hybrid DFT (HSE06) gives CaPdCu [Imma] a calculated energy band gap of 0.00 eV.
DFT (PBEsol) gives barium palladium telluride (BaPdTe) [I4₁md] a compression modulus of 60 GPa.